At the optB88-vdW//rev-vdW-DF2 level, the reaction Si3H8* → SiH3SiHSiH3* + H* on Si-terminated MnP-type RhSi(011) (axes b < a < c) precovered with 8.8 Cl per nm² (surface cell area 1.58 nm²) (remark: the same calculation in rev-vdW-DF2 missed its lab check on clean surfaces' barriers; an adsorbed state may be short-lived; the barrier may be far too high, as the path may not begin at the reactant's lowest pose; the layer rearranges into a higher form than its reference, and a lower one may exist; the barrier may be too low, as DFT didn't follow the whole path) shows a transition-state energy relative to the separately adsorbed products of 1.71 eV.
At the RPBE ΔSCF on r²SCAN+rVV10 geometries level, a Cl atom (bonded to Ti of the surface) of reacted SiMeCl3 (split into CH3Cl2Si (on Ti) and Cl (on Ti)) on bare TiN(100) surface (θ = 0.86 nm⁻²) (remark: its lab check passed, but had no case like this; other products may be lower) shows a binding energy of the Cl 2p3/2 photoemission line (zero at the Fermi level, calibrated using one measured line) of 198.04 eV.
According to HSE06, the Be-C pair (Be_C–C_i) in diamond (carbon) (charge -1, spin 1/2, about C1 symmetry, nucleus: C with 4 C at 1.49 to 1.56 Å, 2.17 Å from the atom with the most spin) (remark: this charge is never the stable one) has a carbon-13 contact hyperfine coupling of 41.9 MHz, a ¹³C anisotropic hyperfine parameter b (A∥ = a + 2b) of 4.17 MHz, a spin-up minus spin-down electron count in the atom's Voronoi cell of 0.035 electrons, a l = 0 projected spin population in the atom's PAW sphere of 0.006 electrons and an atomic p spin population ρp (PAW sphere) of 0.018 electrons.
According to HSE06 on r²SCAN geometries, an In atom (bonded to 5 O; 3.87 Å from the defect) at interstitial H (charge +1; as a hydroxyl; nearest metals Zn at 2.3 Å, Ga at 2.5 Å, In at 2.6 Å, In at 3.4 Å and In at 3.4 Å) in amorphous In-Ga-Zn-O (In:Ga:Zn = 4:1:1) (remark: such values missed their lab check, which had only other elements; a learned potential made the glass; includes a lasting rearrangement of the glass) has a ¹¹⁵In NQCC (C_Q) of 199 MHz.
According to DD-PBE0 on r²SCAN+rVV10 geometries, the 8-formula-unit perovskite SrZrO3 cell containing 1 Y in place of Zr and 1 H on interstitial sites (stress-free P1 structure, lowest-energy arrangement identified) (remark: not checked against measurements) has a calculated bandgap energy of 5.67 eV.
According to r²SCAN, an O atom (bonded to 4 In; 3.88 Å from the defect) at interstitial H (charge -1; as a hydroxyl; nearest metals Zn at 2.3 Å, In at 2.4 Å, In at 2.5 Å, In at 3.0 Å and In at 3.2 Å) in amorphous In-Ga-Zn oxide (In:Ga:Zn = 3:1:1) (remark: not checked against measurements; a learned potential made the glass; it may ionize in a larger cell; metals trap two of the electrons, and in HSE06 such forms are almost never as stable as charge +1; without the cell's charged background, about 0.2 eV higher per unit of positive charge; with the core hole its sign may differ) has an initial-state contribution to the O 1s binding energy shift from the average over O atoms in the defect-free film of -0.10 eV and an initial-state O 1s core-level shift (CLS) from the same atom's binding energy in the pristine structure of -0.28 eV.
At the r²SCAN+rVV10 level, the etch step (*Si)SiF3 + F2(g) → *SiF + SiF4(g) (F2 breaking the last Si-Si back bond; once the site has reacted with 2 HF) on Si(110), with one H on each top Si atom (1.25 nm² cell) (remark: may include the relief of strain in an etched pit) shows a new Si-F bond length in the product of 1.63 Å.
According to HSE06, an O vacancy near the interface of amorphous Al2O3 on the (001) surface of bixbyite In2O3 (2.5 Å on the In2O3 (bixbyite) side of interface 2, site bonded to 4 indium atoms) (remark: one site in one model) has a net spin polarization N↑ − N↓ in charge state +1 of 1 μB, a shortest In-In distance across the vacancy in charge state +1 of 3.37 Å and a maximum Hirshfeld spin moment on a single atom (In), charge state +1 of 0.16 μB.